{"formula": "reaction Mo(CH3C(CH2)(CH3)N)* → Mo* + CH3C(CH2)(CH3)N* on Si-terminated hexagonal MoSi2(10-11)", "xc": "rev-vdW-DF2", "remark": "the saddle has no imaginary mode on a rigid slab; the surface itself rearranges; the barrier may be too low, as DFT didn't follow the whole path; a much lower path may exist", "Mo-N distance in the transition state (breaking bond) [Å]": 3.12, "net Bader charge on the adsorbate in the transition state [e]": -1.81, "zero-point correction to the forward barrier [eV]": 0.02}
{"formula": "reaction Mo((CH3)3CN)2(N(CH3)2)* → Mo((CH3)3CN)(N(CH3)2)* + (CH3)3CN* on Mo(110)", "xc": "rev-vdW-DF2", "remark": "the saddle has no imaginary mode on a rigid slab", "Mo-N distance in the transition state (breaking bond) [Å]": 2.97, "net Bader charge on the adsorbate in the transition state [e]": -1.83, "zero-point correction to the forward barrier [eV]": 0.01}
{"formula": "dissociation of Mo(NH2)Br2* into MoBr2* and NH2* on Mo/N-terminated β-Mo2N(001)", "xc": "rev-vdW-DF2", "Mo-N distance in the transition state (breaking bond) [Å]": 3.21, "magnitude of the transition state's imaginary frequency (rigid slab) [cm-1]": 133, "net Bader charge on the adsorbate in the transition state [e]": -0.95, "zero-point correction to the forward barrier [eV]": -0.05}